We ran r2SCAN on the Bi_Sn defect in SrIr2GaSn (Cmme) (1/6 substitution) and found that its lattice constant a is 6.235 Å, its lattice constant b is 6.229 Å, its lattice constant c is 10.70 Å, its mean distance from the doped site to its 5 nearest neighbours is 2.696 Å and its change in volume per atom is 0.582 %.
When Ir substituting for Cu in Ti4Cu2O (Fd-3m) (1 in 8) is calculated with r2SCAN, the density of states within about 0.4 eV of the Fermi level is 0.692 states/eV per atom, the spin polarisation near the Fermi level is -10.49 %, the net spin moment of the cell is 6.34 μB and the largest spin moment on one atom is 0.470 μB.
We ran r2SCAN on HfTi2N3 (C2/m) and found that its density of states within about 0.4 eV of the Fermi level is 0.385 states/eV per atom.
When Lu2TiO5(0 0 1) (Cmcm) (t_film = 10.3 Å) is calculated with SCAN+rVV10 (remark: doubtful: it includes the strain energy of another functional's geometry), the surface energy is 1.68 J/m2.